| compound | system | functional | remark | result |
|---|---|---|---|---|
| elementary step SiCl2I* + * → SiClI* + Cl* on NiSi2(111) with Si termination | - | RPBE//rev-vdW-DF2 | - | activation energy (E_a) relative to the adsorbed reactant state 1.00 eV |
| decomposition of surface-bound CCHCHCHC(C)CHC to surface-bound CCHC(C)CHCHCC and H on Ru(0001) with 2.0 coadsorbed CN per nm² | cell cross-section 1.02 nm^2 | r2SCAN+rVV10//rev-vdW-DF2 | the same calculation in rev-vdW-DF2 missed its lab check on clean surfaces' barriers | activation energy (E_a) relative to the adsorbed reactant state 1.53 eV; reverse barrier referenced to the products adsorbed separately 1.11 eV; E_TS(covered) − E_TS(clean), both relative to the gas phase 0.27 eV |
| the reaction Ti(CH3)(NH)Cl3* → Ti(CH3)Cl3* + NH* on N/Ti-terminated TiN(100) | - | r2SCAN+rVV10//rev-vdW-DF2 | the same calculation in rev-vdW-DF2 missed its lab check; the barrier may be too low, as DFT didn't follow the whole path | activation energy (E_a) relative to the adsorbed reactant state 2.09 eV |
| CNH* ⟶ CN* + H* at the Si-terminated (011) facet of IrSi (lattice constants b < a < c) | - | r2SCAN+rVV10//rev-vdW-DF2 | the same calculation in rev-vdW-DF2 missed its lab check | activation energy (E_a) relative to the adsorbed reactant state 1.31 eV |
| reaction Ti(N(CH3)2)3(Cp)* → Ti(cyclo[CCHCHCHCH])(N(CH3)2)3* + H* on Si-terminated C49-TiSi2(021) (axes a < c < b) | - | r2SCAN+rVV10//rev-vdW-DF2 | the same calculation in rev-vdW-DF2 missed its lab check | activation energy (E_a) relative to the adsorbed reactant state 0.76 eV; apparent activation energy relative to the gas-phase reactant -0.64 eV |
| BHOH* fragmentation step giving BH* + OH* on an Mo(110) slab | - | optB88-vdW//rev-vdW-DF2 | the same calculation in rev-vdW-DF2 missed its lab check | activation energy (E_a) relative to the adsorbed reactant state 0.91 eV |
| ring-opening reaction of cyclo[CCHCHCHCH]* to adsorbed CHCHCHCCH over Cu(111) | - | optB88-vdW//rev-vdW-DF2 | the same calculation in rev-vdW-DF2 missed its lab check | activation energy (E_a) relative to the adsorbed reactant state 1.83 eV |
| the reaction Mo(NH3)Br3* → Mo(HBr)(NH2)Br2* on Mo/N-terminated β-Mo2N(001) | - | optB88-vdW//rev-vdW-DF2 | the same calculation in rev-vdW-DF2 missed its lab check; the barrier may be far too high, as the path may not begin at the reactant's lowest pose; only an estimate, as no saddle converged | activation energy (E_a) relative to the adsorbed reactant state 1.61 eV |
| SiClN(C(CH3)(NCH3))(CH3)* → SiN(C(CH3)(NCH3))(CH3)* + Cl* on the Ru/Si-terminated (110) surface of CsCl-type RuSi | - | RPBE//rev-vdW-DF2 | the surface itself rearranges | activation energy (E_a) relative to the adsorbed reactant state 1.02 eV |
| surface reaction cyclo[C(CH2CH3)(SiCl)CHCHCHCH]* → cyclo[C(CH2CH3)(Si)CHCHCHCH]* + Cl* over the Si-terminated (111) plane of CoSi2 | - | rev-vdW-DF2 | this method missed its lab check; the saddle has no imaginary mode on a rigid slab; a lower path, on which other bonds change too, may exist; the barrier may be too low, as DFT didn't follow the whole path | activation energy (E_a) relative to the adsorbed reactant state 0.92 eV |
| the reaction Ni(tmeda)Cl2* → Ni(CH3N(CH3)CH2CHN(CH3)CH3)Cl2* + H* on Al/Ni-terminated NiAl(110) | tmeda: tetramethylethylenediamine | r2SCAN+rVV10//rev-vdW-DF2 | the same calculation in rev-vdW-DF2 missed its lab check; may be bound too weakly, as this method favours another spin | activation energy (E_a) relative to the adsorbed reactant state 2.26 eV; apparent activation energy relative to the gas-phase reactant 0.82 eV |
| the reaction RhCl(CO)2* → RhCl(CO)* + CO* on Rh(111) precovered with 7.9 CO per nm² | 1.01 nm² cell | rev-vdW-DF2 | this method missed its lab check on clean surfaces' barriers; an adsorbed state may be short-lived | activation energy (E_a) relative to the adsorbed reactant state 0.34 eV |
| the reaction cyclo[C(CH2CH3)CH2CH2CH2CH2]* → cyclo[C(CH2CH3)CH2CH2CH2CH]* + H* on Ir(211) | - | RPBE//rev-vdW-DF2 | - | activation energy (E_a) relative to the adsorbed reactant state 0.01 eV |
| the reaction WOF4* → WF4* + O* on Si-terminated tetragonal WSi2(112) | - | r2SCAN+rVV10//rev-vdW-DF2 | the same calculation in rev-vdW-DF2 missed its lab check; a lower path, on which other bonds change too, may exist; only an estimate, as no saddle converged | activation energy (E_a) relative to the adsorbed reactant state 1.31 eV; apparent activation energy relative to the gas-phase reactant 0.68 eV |
| Mo(PF3)3* dissociation to Mo(PF3)2* + PF3* on Si-terminated MoSi2(112) (tetragonal phase) | - | optB88-vdW//rev-vdW-DF2 | the same calculation in rev-vdW-DF2 missed its lab check | activation energy (E_a) relative to the adsorbed reactant state 0.82 eV |
| Ta(CO)3(ads) → Ta(CO)2(ads) + CO(ads) on TaSi2(10-12) with Si termination | - | optB88-vdW//rev-vdW-DF2 | the same calculation in rev-vdW-DF2 missed its lab check | activation energy (E_a) relative to the adsorbed reactant state 0.41 eV |
| elementary step CH2CHCH2* → CH2CCH2* + H* on the Si-terminated (011) surface of MnP-type RhSi (axes b < a < c) | - | rev-vdW-DF2 | this method missed its lab check | activation energy (E_a) relative to the adsorbed reactant state 1.26 eV |
| dissociation of adsorbed SiHOC(CH3)(CHC(CH3)(O)) into adsorbed acetylacetonate (acac) and adsorbed SiH on the Ni/Si-terminated (111) surface of NiSi | acac: acetylacetonate | rev-vdW-DF2 | this method missed its lab check | activation energy (E_a) relative to the adsorbed reactant state 0.53 eV |
| dissociation of adsorbed CH3NH to adsorbed CH3 and NH on Sc/Si-terminated ScSi(010) (c < a < b setting) | - | rev-vdW-DF2 | this method missed its lab check | activation energy (E_a) relative to the adsorbed reactant state 1.82 eV |
| the reaction COH* → OH* + C* on Si-terminated PtSi(011) (axes b < a < c) | - | optB88-vdW//rev-vdW-DF2 | the same calculation in rev-vdW-DF2 missed its lab check; the surface itself rearranges | activation energy (E_a) relative to the adsorbed reactant state 1.48 eV |
| elementary step AlCl2F* + * → AlCl2* + F* on Al3Ti(110) with Al termination | - | optB88-vdW//rev-vdW-DF2 | the same calculation in rev-vdW-DF2 missed its lab check | activation energy (E_a) relative to the adsorbed reactant state 0.62 eV; apparent activation energy relative to the gas-phase reactant -1.52 eV |
| the reaction CH3CHC* → CH2CHC* + H* on Si-terminated ZrSi2(021) (axes c < a < b) | - | optB88-vdW//rev-vdW-DF2 | the same calculation in rev-vdW-DF2 missed its lab check | activation energy (E_a) relative to the adsorbed reactant state 1.10 eV |
| H-elimination step cyclo[C(CHCH2)CHCHCHCH]* → cyclo[C(CCH2)CHCHCHCH]* + H* on an IrAl(110) slab with Al/Ir termination | - | optB88-vdW//rev-vdW-DF2 | the same calculation in rev-vdW-DF2 missed its lab check | activation energy (E_a) relative to the adsorbed reactant state 1.15 eV |
| reaction AlH(N(CH3)2)2* → Al(N(CH3)2)2* + H* on Al/Rh-terminated RhAl(110) | - | optB88-vdW//rev-vdW-DF2 | the same calculation in rev-vdW-DF2 missed its lab check | activation energy (E_a) relative to the adsorbed reactant state 0.24 eV; apparent activation energy relative to the gas-phase reactant -3.10 eV |
| dissociation step *CH3C → *CH3 + *C on the (100) facet of CoSi terminated by both Co and Si | - | RPBE//rev-vdW-DF2 | - | activation energy (E_a) relative to the adsorbed reactant state 2.17 eV |
| the reaction HCOOH* → CHOH* + O* on W(110) | - | RPBE//rev-vdW-DF2 | - | activation energy (E_a) relative to the adsorbed reactant state 0.35 eV; apparent activation energy relative to the gas-phase reactant -0.43 eV |
| dissociation of adsorbed BO into adsorbed B and O on Al/Co-terminated CoAl(110) | - | RPBE//rev-vdW-DF2 | - | activation energy (E_a) relative to the adsorbed reactant state 1.70 eV |
| elementary step Al(CH3)2BrCl* → Al(CH3)2Cl* + Br* on the Al-terminated (110) surface of γ-TiAl | - | r2SCAN+rVV10//rev-vdW-DF2 | the same calculation in rev-vdW-DF2 missed its lab check; the slab's lower magnetic state isn't used | activation energy (E_a) relative to the adsorbed reactant state 0.56 eV |
| elementary reaction Ru(CH3CH(CH2)CH3)Cl(CO)3* → RuCl(CO)3* + CH3CH(CH2)CH3* on the Al termination of RuAl(100) | - | r2SCAN+rVV10//rev-vdW-DF2 | the same calculation in rev-vdW-DF2 missed its lab check | activation energy (E_a) relative to the adsorbed reactant state 0.55 eV |
| H elimination from the CH3CH(CH2)CH3 ligand of Ta(CH3CH(CH2)CH3)I4* to give Ta(CH3C(CH2)CH3)I4* and H* on Al-terminated Al3Ta(110) | - | optB88-vdW//rev-vdW-DF2 | the same calculation in rev-vdW-DF2 missed its lab check | activation energy (E_a) relative to the adsorbed reactant state 1.30 eV |
| dissociation step *CCC → *C2 + *C on the Si-terminated (110) facet of Mo5Si3 | - | optB88-vdW//rev-vdW-DF2 | the same calculation in rev-vdW-DF2 missed its lab check; the saddle has no imaginary mode on a rigid slab | activation energy (E_a) relative to the adsorbed reactant state 1.85 eV |